Calculated properties

Ag2B2SeS3 (C2), N on Se's site, in the growth that favours it most by r2SCAN with HSE06 band edges -> formation energy with Fermi level at valence band top (charge 0) 3.23 eV, formation energy with Fermi level at valence band top (charge -1) 3.41 eV
inverse perovskite La<sub>3</sub>InO(110) surface, terminated by a half layer of La over LaInO by r2SCAN+rVV10 -> outer atoms move out from slab middle (La) -0.16 Å
tetragonal Y<sub>2</sub>MgFeC(001) surface (P4/mmm), terminated by Y<sub>2</sub>C over MgFe and, on the other side, terminated by MgFe over Y<sub>2</sub>C by r2SCAN meta-GGA -> mean surface energy 1.44 J/m², mean tensile surface stress averaged over directions 2.2 N/m
monoclinic hafnium oxide, defect pair of Ca incorporated on the Hf sublattice and F in an interstitial position by HSE06 hybrid DFT (remark: Ca_Hf–F_i(-1) can rearrange into a lower defect; the host may rearrange around Ca_Hf–F_i(-1); Ca_Hf–F_i can rearrange into a lower defect; the host may rearrange around Ca_Hf(0); the host may rearrange around F_i(0); F_i can rearrange into a lower defect) -> binding energy (positive if they attract) (between neutral defects) 0.76 eV
GeTe (Pnma), neutral Te vacancy, Te-rich by r2SCAN+rVV10 -> unrelaxed formation energy 2.70 eV, change of net moment 0.0 μB
monoclinic LaErS<sub>3</sub>(100) surface (P2<sub>1</sub>/m), terminated by S over Er (out of ErS), S (out of ErS) and LaS, from the bulk band edges by r2SCAN meta-GGA (remark: 4f levels left out) -> ionization energy 5.51 eV
Tc2P3 (C2/m), (100) surface, ending in P over P and P by r2SCAN meta-GGA -> work function 5.23 eV
CaScO(BO3) (Pnma), (010) surface, ending in half a plane of CaScO(BO3) over CaScO(BO3), from the bulk band edges by r2SCAN meta-GGA -> ionization energy 5.42 eV
monoclinic strontium gallate (P2<sub>1</sub>/c), Ga vacancy, site 4e at 0.3 0.59 0.89, in the growth that favours it most by r2SCAN with HSE06 band edges -> formation energy with Fermi level in mid gap 4.73 eV
triclinic Nb<sub>2</sub>MoO<sub>8</sub> (P1), Fe incorporated on the Nb sublattice, site 1a at 0.37 0.13 0.26 by r2SCAN with HSE06 band edges -> zero phonon line (electron capture at charge 0) 1.97 eV, relaxation energy (electron capture at charge 0) 0.88 eV, mean phonon energy (electron capture at charge 0) 81 meV, lower bound on the Huang Rhys factor (electron capture at charge 0) 10.9, classical barrier to nonradiative capture (electron capture at charge 0) 0.34 eV, emission peak if radiative (electron capture at charge 0) 1.09 eV
monoclinic Sn<sub>2</sub>OF<sub>2</sub> (C2/m) by r2SCAN+rVV10 -> exfoliation energy 22.9 meV/Å², exfoliation energy 72 meV/atom, exfoliation energy without relaxing the layer 32.4 meV/Å²
orthorhombic V<sub>6</sub>ZnAl<sub>5</sub>(001) surface (Immm), terminated by V<sub>2</sub>Al over Al by r2SCAN meta-GGA -> moment within spheres of topmost atoms (V) 2.33 μB
tetragonal Ba<sub>4</sub>TiSb<sub>4</sub> (P4<sub>2</sub>/nmc), Ba self-interstitial, in the growth that favours it most by r2SCAN+rVV10 with HSE06 band edges (remark: further charges may be stable) -> formation energy with Fermi level in mid gap 2.85 eV
wurtzite-derived Zn<sub>3</sub>WN<sub>4</sub>, Li incorporated on the Zn sublattice, site 2a at 0 0.17 0, in equilibrium with the phases into which the crystal would decompose by r2SCAN with HSE06 band edges -> formation energy with Fermi level at valence band top (charge 0) 2.98 eV, formation energy with Fermi level at valence band top (charge -1) 3.10 eV
PtO2 (P63mc), interstitial O, in equilibrium with the phases into which the crystal would decompose by r2SCAN+rVV10 with HSE06 band edges (remark: further charges may be stable) -> formation energy with Fermi level at valence band top (charge 0) 2.29 eV
hexagonal BaSr<sub>2</sub>Y<sub>6</sub>O<sub>12</sub>(10-10) surface (P-6), terminated by O over O and Sr, from the bulk band edges by HSE06 hybrid DFT -> electron affinity 1.76 eV
monoclinic La<sub>4</sub>Ni<sub>2</sub>Zn<sub>3</sub>(001) surface (P2/m), terminated by a half layer of Zn over La by r2SCAN meta-GGA -> work function 3.07 eV
delta′-strontium metasilicate, H in an interstitial position by HSE06 hybrid DFT -> transition level above valence band (+1/-1) 4.42 eV, transition level below conduction band (+1/-1) 2.09 eV
orthorhombic BiCuO<sub>3</sub>(011) surface (Pnma), terminated by a half layer of O over a half layer of Cu, a half layer of O and Bi, from the bulk band edges by r2SCAN meta-GGA -> electron affinity 5.64 eV
triclinic Ge<sub>4</sub>SeS<sub>3</sub> (P-1), S self-interstitial by r2SCAN+rVV10 with HSE06 band edges (remark: further charges may be stable) -> zero phonon line (electron capture at charge +1) 1.42 eV, relaxation energy (electron capture at charge +1) 0.25 eV, emission peak if radiative (electron capture at charge +1) 1.18 eV, emission width at 300 K (electron capture at charge +1) 0.28 eV
orthorhombic Bi<sub>2</sub>Se<sub>2</sub>S (Pnma) by r2SCAN+rVV10 -> exfoliation energy without relaxing the layer 41.1 meV/Å², layer spacing in the crystal 5.83 Å, shortest contact between layers 3.42 Å
monoclinic bismuth telluride (C2/m) by r2SCAN+rVV10 -> exfoliation energy 24.2 meV/Å², exfoliation energy 112 meV/atom, layer ionisation energy 5.44 eV
trigonal Ge<sub>2</sub>As<sub>2</sub>Te<sub>5</sub> (P-3m1), Te vacancy, site 2d at 1/3 2/3 0.41 by HSE06 hybrid DFT (remark: further charges may be stable) -> transition level above valence band (+2/+1) 0.04 eV, transition level below conduction band (+2/+1) 0.44 eV, transition level above valence band (+1/0) 0.45 eV, transition level below conduction band (+1/0) 0.03 eV
tetragonal YFeCoB<sub>2</sub>(103) surface (I-4m2), terminated by Fe over YB<sub>2</sub> by r2SCAN meta-GGA -> work function 4.01 eV
monoclinic Ba<sub>2</sub>Ti<sub>4</sub>O<sub>9</sub>F<sub>2</sub> (C2/m), O antisite on the F site by r2SCAN with HSE06 band edges (remark: further charges may be stable) -> unpaired electrons (charge +1) 2, unpaired electrons (charge 0) 1, unpaired electrons (charge -1) 0.00
YScSi2O7 (C2/m), random alloy by r2SCAN meta-GGA -> mixing energy 8.5 meV/atom, interaction parameter 0.188 eV per shared site, density 3.73 g/cm³, volume above Vegard's law -0.3 %
orthorhombic scandium monoxide (Pmmn) by r2SCAN meta-GGA -> energy of formation -3.14 eV/atom
tetragonal Ti<sub>2</sub>MnGa(101) surface (P4/mmm), terminated by Mn over Ti by r2SCAN meta-GGA -> work function 4.04 eV
HT-clinoenstatite magnesium metasilicate, self-trapped hole (STH) by r2SCAN meta-GGA -> trapping energy 0.91 eV, level above valence band 2.34 eV, distortion energy 1.43 eV, hopping barrier 0.42 eV
AuCu3-type YIn<sub>3</sub>(110) surface (Pm-3m), terminated by a half layer of In over YIn by r2SCAN meta-GGA -> work function 3.94 eV
tetragonal vanadyl phosphate (P4/n) by HSE06 hybrid DFT -> calculated layer band gap 3.30 eV
zinc blende aluminum phosphide, P vacancy by HSE06 hybrid DFT (remark: further charges may be stable) -> transition level above valence band (+3/+1) 0.49 eV, transition level below conduction band (+3/+1) 1.80 eV, transition level above valence band (+1/-1) 1.83 eV, transition level below conduction band (+1/-1) 0.46 eV